O-deficient antipolar orthorhombic (Pbca) ZrO2 with 1.56% of the O sites vacant, uncompensated, no external stress, supercell composition Zr32O63 / r²SCAN+rVV10 (remark: not checked against measurements) / smallest pseudocubic lattice constant: 5.032 Å / intermediate pseudocubic lattice constant: 5.074 Å / long-axis lattice parameter of the pseudocubic cell: 5.261 Å
SiO2 film on the Si(001) substrate, added F atom (bonded to 1 Si at 1.58 Å; 2.7 Å into the amorphous SiO2 from the interface) at a Si dangling bond (backed by three O) with added F (charge 0; 2.9 Å into the amorphous SiO2 from the interface) in a stack / HSE06 (remark: one small model of the interface) / q_IAO(F) in the ground state: -0.54 e
a-InGaZnO4 (cooling rate 3 K/ps), O atom (bonded to 1 In and 3 Zn; to 1 In and 2 Zn without the defect; 2.57 Å from the defect) at interstitial H (charge -1; as H on metal; nearest metals In at 1.8 Å, Ga at 2.7 Å, Zn at 2.9 Å, Ga at 2.9 Å and In at 2.9 Å) / r2SCAN (remark: such values missed their lab check; a learned potential made the glass; usually not the lowest form at this charge; includes a lasting rearrangement of the glass) / ¹⁷O NMR quadrupolar coupling parameter C_Q: -1.71 MHz / EFG tensor asymmetry: 0.78
gas-phase dissociative ionization e⁻ + PMe2(NCO) → PMe2 + NCO⁺ + 2 e⁻ / CCSD(T)//ωB97X-D3(BJ) (remark: not checked against measurements) / thermochemical threshold at 0 K: 15.56 eV
dissociation step C2(a) → 2 C(a) on NiSi(111) with an outermost layer of Ni and Si atoms / rev-vdW-DF2 (remark: not checked against measurements; the surface itself rearranges) / energy change of the surface reaction, each species adsorbed on its own: 0.35 eV
O-deficient site (V_O) with 2 H added, close to the a-HfO2/a-In3GaZn2O8 interface, 0.5 angstroms inside the In3GaZn2O8 (amorphous) from interface 1 / HSE06 (remark: one site in one model; a lower structure may be missing; the passivant doesn't stay bonded at the defect; a nearby site is lower; a lower state of another sort isn't counted; includes a wider rearrangement of the stack; not checked against measurements) / −ΔE for the capture of 2 free H atoms, EF at the VBM of a-In3GaZn2O8: 8.71 eV / −ΔE for the capture of 2 free H atoms, EF at midgap of a-In3GaZn2O8: 6.45 eV
rutile GeO2 (No. 136), N_O-H_i, most stable configuration of each charge state / DD-r²SCAN (remark: not checked against measurements) / P_min (q = 0), lowest principal value of the elastic dipole tensor Pij (P > 0 for expansion): 3.1 eV / P2 (q = 0), elastic dipole tensor eigenvalue with P1 ≤ P2 ≤ P3 (positive for expansion): 5.6 eV / largest principal value of the elastic dipole tensor in charge state 0 (positive for lattice expansion): 8.4 eV
amorphous SiO2 with a methylated surface, used as a model of SiOCH, having 2.8 Si-CH3 and 1.4 OH per square nanometer, reaction O-H* + HfCpCl3 → O-Hf(C5H5)Cl2* + HCl (HfCpCl3 = trichloro(cyclopentadienyl)hafnium), supercell area 1.45 nm², p_gas = 10 Pa / transition-state theory on r²SCAN+rVV10 (remark: this method missed its lab check on sticking probabilities; one patch of a glass that a learned potential made; the slab may have a lower form) / common logarithm of the net per-site reaction rate in s⁻¹ at 150 °C, competition from other reactions ignored: 2.1 / common logarithm of the net per-site reaction rate in s⁻¹ at 250 °C, competition from other reactions ignored: 1.4 / common logarithm of the net per-site reaction rate in s⁻¹ at 350 °C, competition from other reactions ignored: 0.8 / common logarithm of the net per-site reaction rate in s⁻¹ at 450 °C, competition from other reactions ignored: 0.5
bare anatase TiO2(101), reaction HfCl3* → HfCl2* + Cl* (further dissociation; following HfCl4 → HfCl3* + Cl*; the grafted Hf is bonded to three O of the surface), 1.16 nm² cell / transition-state theory on rev-vdW-DF2//r²SCAN+rVV10 (remark: not checked against measurements) / log k (base 10, s⁻¹), 100 °C: 10.5 / log k (base 10, s⁻¹), 200 °C: 10.9 / log k (base 10, s⁻¹), 300 °C: 11.1 / log k (base 10, s⁻¹), 400 °C: 11.3
perovskite SrTiO3, (110) film clamped to the lattice of SrIrO3, space group Cc, pseudocubic axes a ≤ b / LDA (remark: not checked against measurements) / a-axis lattice constant: 3.859 Å / lattice parameter b: 3.859 Å / lattice parameter c: 3.894 Å / unit-cell volume per formula unit (V/Z): 57.98 Å³ / avg. ∠M–X–M (X = anion linking MX₆ octahedra): 170.2 deg / largest cell-angle deviation Δθ_max from 90°: 1.1 deg
tetragonal (P42/nmc) HfO2 co-doped with Al on 6.25% and Si on 3.12% of the cation sites, with compensating vacancies on 1.56% of the O sites, cell and ions relaxed to zero stress, single Hf29Al2SiO63 SQS cell / r²SCAN+rVV10 (remark: not checked against measurements; the tetragonal cell is distorted, and is tetragonal only on average) / smallest pseudocubic lattice constant: 5.023 Å / intermediate pseudocubic lattice constant: 5.045 Å / long-axis lattice parameter of the pseudocubic cell: 5.175 Å
H-terminated Si(111) with one H per top-layer Si atom, etch step (*Si)GeBr3 → *SiBr + GeBr2(g) (GeBr2 leaving), surface unit cell of 1.15 nm² / rev-vdW-DF2//r²SCAN+rVV10 (remark: r2SCAN+rVV10 missed its lab check on barriers) / activation energy barrier: 0.88 eV / reverse barrier from the adsorbed products: 0.71 eV
organosilicate glass (SiCOH) with CH2 as a quarter of its bridges (modelled as Si32C16O48H32), reaction Si-C + NH3 → Si-NH2 + H-C of one molecule with one Si-C bond, at one 1.88 Å bond picked for a low transition state, with the attacked Si bonded to 1 O and 3 C, and the leaving C to 2 H and 2 Si at angles of 103°, 112° and 120° to the bond / transition-state theory on r²SCAN+rVV10 (remark: not checked against measurements; the glass is a bond-switching model; no tunnelling or back reaction) / log10(A/s⁻¹) at 25 °C (ZPE term included in A): 14.4 / log10 of the reaction rate constant k in s⁻¹ at 400 °C, starting from the molecular precursor state beside the bond: 8.0 / base-10 logarithm of the per-bond reaction rate in s⁻¹ under equilibrium with the gas phase (p = 1 bar, T = 400 °C): -6.7 / log10(A/s⁻¹) at 400 °C (ZPE term included in A): 13.7 / log10 of the reaction rate constant k in s⁻¹ at 900 °C, starting from the molecular precursor state beside the bond: 10.2 / base-10 logarithm of the per-bond reaction rate in s⁻¹ under equilibrium with the gas phase (p = 1 bar, T = 900 °C): -1.5
single V adatom on a defect-free, free-standing h-BN monolayer / RPBE on r²SCAN+rVV10 geometries (remark: the same calculation in r2SCAN+rVV10 missed its lab check) / E_ads at the most favorable site, referenced to the isolated atom, positive for binding: 0.28 eV / relative energy of the permeation transition state (reference: isolated atom): 4.33 eV
Ta((CH3)3CN) adsorbed on Si-terminated TaSi2(10-12) / RPBE//rev-vdW-DF2 (remark: the same calculation in rev-vdW-DF2 missed its lab check) / reaction energy to form it from solid tantalum and gaseous CH4, NH3 and H2: 3.41 eV
the gas-phase reaction BMe2(hmds) → BMe2 + hmds, hmds: bis(trimethylsilyl)amido / CCSD(T)//PBE0-D3(BJ) (remark: not checked against measurements) / BDE_298: 539.2 kJ mol⁻¹